Calculated properties

When the VPt2/AlGaN2(0001) metal-semiconductor junction is calculated with r2SCAN with HSE06 band edges (remark: this method failed its lab check), the Ec − EF at the interface is 1.86 eV and the EF − Ev at the interface is 2.32 eV.